We ran vdW-DF-cx on CaMg4SnSb2 (R-3m) and found that its magnetic moment per atom is 0.00 μB per atom.
We ran r2SCAN+rVV10 on rhombohedral Ru3Nb3Te8 (R3) (remark: the magnetic order is undecided) and found that its site magnetic moment (max.) is 0.29 μB, its μ_0M_s is 0.00 T and its abs((N_↑ − N_↓)/(N_↑ + N_↓)) at EF is 0.0 %.
We ran r2SCAN meta-GGA on trigonal LiNbSe2 (P31m) and found that its theoretical minimum vertical gap between the valence and conduction bands is 0.82 eV.
We ran r2SCAN+U on hexagonal CoO (cobalt(II) oxide) (P6_3/mmc) and found that its max. AM spin splitting is 0.16 eV and its average altermagnetic spin splitting is 0.013 eV.